| Compound | Space group | System | Functional | Remark | Result |
|---|---|---|---|---|---|
| In₃Ga₃SeTe₅ | No. 8 | 2D sheet, 2L | r²SCAN+D3(BJ) | doubtful | IP 5.14 eV |
| (100)-oriented LaPtInGa₂ surface | No. 129 | 8.8 Å slab | OFR2 | doubtful: it includes the strain energy of another functional's geometry | surface energy σ 1.10 J m-2 |
| (10-10)-oriented Mn₂Ge surface | No. 194 | 7.1 Å slab | HSE06 | - | density of states N(E) averaged over approximately EF ± 0.2 eV 0.334 states/eV per atom; degree of spin polarisation around EF -42.46 %; highest spin magnetic moment among all atomic sites 4.182 μ_B |
| LiIrBi₂O₆ | No. 146 | - | HISS | - | density of states N(E) averaged over approximately EF ± 0.4 eV 0.268 states/eV per atom |
| (010)-oriented ordered In₀.₅Al₀.₅Se surface | No. 2 | 15.1 Å slab | HSE06 | - | IP 5.33 eV |
| MoFe2Pt3 | P4/mmm | (110) surface, 7.6 Å film | PBEsol | - | surface energy σ 2.67 J m-2 |
| (11-20)-oriented ScZnIn surface | No. 186 | 6.7 Å slab | HSE06 | - | density of states N(E) averaged over approximately EF ± 0.2 eV 0.562 states/eV per atom |
| Ti₂B₃ | No. 63 | neutral boron interstitial, 50-atom cell, B-rich growth conditions | PBEsol | - | ΔEf 2.66 eV |
| HfZrSbAs | No. 187 | neutral arsenic vacancy, 32-atom supercell | PBEsol | - | density of states N(E) averaged over approximately EF ± 0.4 eV 0.471 states/eV per atom |
| TlNi3O6 | C2/m | (010) surface, 8.4 Å film | r²SCAN+rVV10 | - | IP 5.78 eV |
| SrAg₇Zn₅ | No. 5 | gallium dopant on a zinc site (next to 6 Ag and 4 Zn), 1 in every 10 substituted | r2SCAN | - | unit-cell parameter a 10.66 Å; unit-cell edge length b 9.423 Å; c-axis lattice parameter 5.189 Å; ⟨d⟩ from the doped site to its 10 NNs 2.806 Å; atomic volume change ΔΩ/Ω0 0.313 % |
| ordered Y₄Ge₂.₅Sn₀.₅ | No. 82 | arsenic dopant on a germanium site (site 1 of 2), 1 in every 10 substituted | r2SCAN | - | density of states N(E) averaged over approximately EF ± 0.4 eV 0.523 states/eV per atom |